Simulation summary

r²SCAN+rVV10 run on AuS2Br (space group C2/m) finished: formation energy = -0.01 eV/atom
HSE06+D3 run on cubic AgHgI (space group F4̄3m) finished: formation energy = 0.02 eV/atom
r2SCAN run on orthorhombic MgPtAu₄ (space group Amm2) finished: formation energy = -0.30 eV/atom
r²SCAN+U run on FeVMoO7 (space group R-3) finished: formation energy = -1.98 eV/atom
r2SCAN run on hexagonal RhAl₃ (space group P6₃/mmc) finished: formation energy = -0.69 eV/atom
r2SCAN run on tetragonal Li₂CaCO₄ (space group I4̄2m) finished: formation energy = -2.22 eV/atom
r²SCANh run on monoclinic Li₃ZnAlS₄ (space group Pc) finished: formation energy = -1.36 eV/atom
r2SCAN run on tetragonal V₄CrC₄ (space group I4/m) finished: formation energy = -0.54 eV/atom
r²SCAN+rVV10 run on CuPd2Cl6 (space group P-1) finished: formation energy = -0.71 eV/atom
r2SCAN run on monoclinic BaCuSi₂O₆ (space group P2/m) finished: formation energy = -2.56 eV/atom
r²SCAN+rVV10 run on triclinic LiMo₂O₄ (space group P1̄) finished: formation energy = -2.10 eV/atom
HSEsol run on rhombohedral RbZn₃ScS₅ (space group R3m) finished: formation energy = -1.35 eV/atom
r2SCAN run on trigonal Li₂TiP₂ (space group P3̄m1) finished: formation energy = -0.90 eV/atom
r²SCAN+U+rVV10 run on RbCr2Cl6 (space group Cm) finished: formation energy = -1.56 eV/atom
r2SCAN run on rhombohedral BaPdF₆ (space group R3̄m) finished: formation energy = -2.61 eV/atom
PBE run on tetragonal EuSe₂ (space group I4/mcm) finished: formation energy = -1.37 eV/atom